crystal; symmetry; case; functional; remark; result
Zr₄Al₃C₆; P6₃/mmc, #194; under 5 GPa pressure; vdW-DF-C09; -; density of states within about 0.4 eV of the Fermi energy 0.096 states/eV per atom
IrMoO5; Pmma; +1.2% shear strain between [001] and [010]; r²SCAN; -; "density of states within about 0.4 eV of the Fermi energy 0.344 states/eV per atom; E_strain 0.340 meV/atom; shear stress σs 0.821 GPa"
Co₃Ni₂Si₁₀; Immm, #71; +3% isotropic strain within the (001) plane; LAK; -; density of states within about 0.4 eV of the Fermi energy 0.207 states/eV per atom
Mg₂CdWTe₆; Pmmn, #59; -; DFT-LDA; -; density of states within about 0.4 eV of the Fermi energy 0.513 states/eV per atom
Ti₃Mo₅N₈; Pmm2, #25; -; revPBE; -; density of states within about 0.4 eV of the Fermi energy 0.324 states/eV per atom
MnNi₃; P4/mmm, #123; uniaxially strained by +1.6% along [001]; GGA-PBE; doubtful; density of states within about 0.4 eV of the Fermi energy 1.384 states/eV per atom
Mn₅S₈; C2/m, #12; -; RPBE; -; "density of states within about 0.4 eV of the Fermi energy 0.605 states/eV per atom; spin polarization near EF 2.84 %; largest on-site spin moment 2.333 Bohr magnetons"
Sr₃NbRu₂O₉; Cmmm, #65; +1% isotropic strain within the (001) plane; revPBE; -; "density of states within about 0.4 eV of the Fermi energy 0.365 states/eV per atom; spin polarization near EF -34.46 %; largest on-site spin moment 0.966 Bohr magnetons"